L12 TiNi3 (Pm-3m) by PBEsol (remark: without LO-TO splitting) → ω_max(Γ) 280 1/cm
In2NSb (P3m1, No. 156) by PET-OMat-S (machine-learned potential) (remark: without LO-TO splitting) → ω_max(Γ) 559 1/cm
Cd2HgMgS4 (R3m, No. 160) by PET-OMat-S (machine-learned potential) (remark: without LO-TO splitting) → ω_max(Γ) 346 1/cm
Pb4MgS5 (R-3m), at 1 GPa by PBEsol (remark: without LO-TO splitting) → ω_max(Γ) 280 1/cm
BaCaAuP (F-43m, No. 216) by r²SCAN (remark: without LO-TO splitting) → ω_max(Γ) 153 1/cm
Ba2ScBiO6 (R-3, No. 148) by PBEsol (remark: without LO-TO splitting) → ω_max(Γ) 698 1/cm
ZrNbSe4 (P2/m, No. 10) by rVV10 (remark: without LO-TO splitting) → ω_max(Γ) 262 1/cm
SnHgS2 (P3m1, No. 156) by PBEsol (remark: without LO-TO splitting) → ω_max(Γ) 342 1/cm
Ta2NiIrPt2Zn2 (C222, No. 21), biaxial ε∥ = -1.6%, (001) plane by r²SCAN (remark: without LO-TO splitting) → ω_max(Γ) 238 1/cm
Y3Ir2CuAl3 (P-62m, No. 189) by PBEsol (remark: without LO-TO splitting) → ω_max(Γ) 289 1/cm
Sn3Ge2Si7 (Cm) by r²SCAN (remark: without LO-TO splitting) → ω_max(Γ) 468 1/cm
VF2Cl2 (P2/c), at 4.5 GPa by rVV10 (remark: without LO-TO splitting) → ω_max(Γ) 595 1/cm
WRu3Al2 (P4/mmm), +1% biaxial strain in the (100) plane by PET-OMat-S (machine-learned potential) (remark: without LO-TO splitting) → ω_max(Γ) 344 1/cm
K6O2Te (P-31m, No. 162), keeping the K6O2Se lattice by SevenNet-l3i5 (machine-learned potential) (remark: without LO-TO splitting) → ω_max(Γ) 310 1/cm
PdIn (Pm-3m, No. 221), (111) biaxial strain, ε∥ = +2%, ε⊥ = 0 by HSE06 (remark: without LO-TO splitting) → ω_max(Γ) 134 1/cm
CsRbMg3SiAs4 (P2), +3% shear strain between [010] and [100] by r²SCAN (remark: without LO-TO splitting) → ω_max(Γ) 379 1/cm